DFT results

Crystal & Case & Functional & Remark & Cd 5s character of the added electron's orbital in the geometry-optimised anion [%] & H 1s character of the added electron's orbital in the geometry-optimised anion [%] & Contribution from outside the free atoms' occupied shells to the extra electron's orbital in the optimised anion [%] & Excess-electron orbital RMS radius (optimised anion) [angstrom] \\
\hline
gaseous CdH2 & name: cadmium dihydride & ωB97M-V//ωB97X-D3(BJ) & the ion is at best metastable & 21 & 18 & 60 & 2.7 \\